Calculated properties

- bare GaN(10-10), reaction HfCl4 → HfCl3* + Cl* (dissociative adsorption), 0.99 nm² cell: transition-state theory on r2SCAN+rVV10 (remark: this method missed its lab check on barriers) log10 of the rate coefficient in s⁻¹ for crossing the barrier out of the adsorbed state at 100 °C 8.8, log10 of the rate coefficient in s⁻¹ for crossing the barrier out of the adsorbed state at 200 °C 9.7, log10 of the rate coefficient in s⁻¹ for crossing the barrier out of the adsorbed state at 300 °C 10.3, log10 of the rate coefficient in s⁻¹ for crossing the barrier out of the adsorbed state at 400 °C 10.7